Computed values

formula & space group & system & method & remark & result & measured \\
\hline
L12 Pt$_{3}$Mg & - & - & r2SCAN & - & density 16.70 g/cm³; mean distance to the nearest neighbour 2.778 Å; lattice constant a 3.928 Å; mean distance from Mg to its 12 nearest neighbours 2.778 Å & a = 3.906 Å (Cu3Au type) \\
TiNbTa$_{4}$C$_{6}$ & #12 & - & r2SCAN & - & density 11.80 g/cm³; mean distance to the nearest neighbour 2.208 Å; lattice constant a 5.443 Å; lattice constant b 9.434 Å; lattice constant c 5.442 Å; β of the conventional cell 109.4 ° & - \\
LaPdSb & #216 & - & PBEsol & - & density 7.940 g/cm³; mean distance to the nearest neighbour 2.921 Å; lattice constant a 6.747 Å; mean distance from the La site to its 4 nearest neighbours 2.921 Å & - \\
WSi$_{5}$C$_{6}$ & #156 & - & PBEsol & - & bulk modulus 227 GPa & - \\
Zr$_{2}$Nb$_{2}$CN$_{3}$ & #65 & - & vdW-DF3-opt2 & - & density of states within about 0.2 eV of the Fermi level 0.344 states/eV per atom & - \\
ordered In$_{0.6}$Ga$_{0.2}$Al$_{0.2}$N & #160 & - & PBEsol & - & bulk modulus 153 GPa & - \\
CdSe & P42/mnm & +1.2% shear strain between [110] and [001] & HSE06 & - & lowest optical phonon at the zone centre (negative if imaginary) 17.48 cm⁻¹ & - \\
Zr$_{2}$Ni$_{4}$ZnAl & #164 & - & HSE06 & - & density of states within about 0.2 eV of the Fermi level 0.552 states/eV per atom & - \\
RuCu & #51 & - & HSE06 & - & bulk modulus 204 GPa & - \\
ZnLaScCd & #216 & - & HSE03 & without LO-TO splitting & top optical phonon 153 cm⁻¹ & - \\
ordered BaS$_{0.5}$Se$_{0.5}$ & #166 & -1.6% uniaxial deformation along [0001] & PET-OMAD-S+D3(BJ) (machine-learned potential) & - & volume 32.1 Å³ per atom & - \\
ordered Cd$_{0.5}$Hg$_{0.5}$S$_{0.5}$Te$_{0.5}$ & #160 & (10$\bar{1}$0)-plane biaxial strain: -3.6%, cell clamped out of plane & Stillinger-Weber (force field) & without LO-TO splitting & top optical phonon 372 cm⁻¹ & - \\